First-principles data

GaB$_{4}$AsP$_{3}$Sb (P1) by optPBE-vdW (remark: doubtful: it includes the strain energy of another functional's geometry) => energy of mixing from GaB4P4Sb and GaB4As4Sb in the I-4 structure 2.463 meV/atom